crystal & symmetry & method & result \\
\hline
W2Al2S3O5 & P1 & PBEsol & ρ 6.333 g/cc; average nearest-neighbor distance 1.967 Å; lattice parameter a 4.934 Å; unit-cell edge length b 5.854 Å; length of lattice vector c 6.023 Å; mean separation ⟨d⟩ between oxygen and its 3 closest neighbors 2.016 Å \\
Al$_{6}$Pt$_{3}$NbTa$_{2}$ & Cmmm, #65 & r²SCAN & ρ 10.75 g/cc; average nearest-neighbor distance 2.702 Å; lattice parameter a 4.080 Å; unit-cell edge length b 12.17 Å; length of lattice vector c 7.480 Å; mean separation ⟨d⟩ between niobium and its 12 closest neighbors 2.882 Å \\